Simulation summary

An In atom (bonded to 5 O at 2.10 to 2.17 Å) in amorphous InGaZnO4 quenched at 270 K/ps (sample 1, generated by quenching, no defect introduced) was studied in HSE06 on r²SCAN geometries (remark: such values missed their lab check, which had only other elements; a learned potential made the glass; the sign means little, as η is near 1), where its ¹¹⁵In NQCC (C_Q) equals -151 MHz.